DFT results

When CsCdF3 (Pm-3m) is measured, the density is 5.639 g/cm³ (perovskite (cubic), 298 K, X-ray).
Q: What does DFT-r2SCAN give for perovskite cesium cadmium fluoride?
A: The density is 5.60 g/cm³, the energy above competing phases is -16 meV/atom and the cohesive energy is 3.61 eV/atom.

Q: What does DFT-r2SCAN give for monoclinic Mo2Sc3Na5O10 (space group C2/m)?
A: The volume is 11.4 Å³ per atom.

Q: What does an optimally tuned hybrid (PBE-based, with a spin-orbit correction) give for BaCd2P2 (space group P-3m1)?
A: The theoretical excess of the least direct gap over the band gap, by the optimally tuned hybrid is 0.00 eV.

Q: What does DFT-r2SCAN give for orthorhombic RhGdLaTe3 (space group Cmcm)?
A: The volume is 28.4 Å³ per atom.

Q: What does DFT-PBE give for TiF2 (space group Fm-3m)?
A: The net moment is 0.00 μB per atom.

Q: What does r2SCAN+U give for tetragonal CrK2F4 (space group I4/mmm)?
A: The theoretical band gap is 1.71 eV.

Task: estimate the r2SCAN+rVV10 result for hexagonal Mg3TeSeS (space group P63mc).
Answer: volume 21.2 Å³ per atom

Q: What does DFT-PBE give for double perovskite FeCoLa2O6 (space group R-3)?
A: The net moment is 0.00 μB per atom.

Task: estimate the DFT-r2SCAN result for rhombohedral trinickel disulfide (space group R-3c).
Answer: net moment 0.00 μB per atom

Q: What does r2SCAN+U+rVV10 give for rhombohedral Mn3Tl2Br8 (space group R-3m)?
A: The theoretical least direct gap is 3.73 eV.

Task: estimate the DFT-r2SCAN result for rhombohedral IrLaH6 (space group R-3m).
Answer: density 7.45 g/cm³, energy above competing phases -90 meV/atom and cohesive energy 3.74 eV/atom

Task: estimate the DFT-r2SCAN result for Rb2NaAgF6 (space group Fm-3m).
Answer: net moment 0.00 μB per atom

Task: estimate the DFT-r2SCAN result for Gd6Tl2BN (space group Fm-3m).
Answer: bulk modulus 72 GPa

Task: estimate the an optimally tuned hybrid (PBE-based, with a spin-orbit correction) result for monoclinic Cd2BiI7 (space group C2).
Answer: theoretical excess of the least direct gap over the band gap, by the optimally tuned hybrid 0.08 eV

Q: What does r2SCAN+rVV10 give for hexagonal Pb7TaS2 (space group P-6m2)?
A: The energy of formation is -0.39 eV per atom.

Task: estimate the DFT-HSE06 result for orthorhombic FeNaO3 (space group Pmc21).
Answer: volume 12.3 Å³ per atom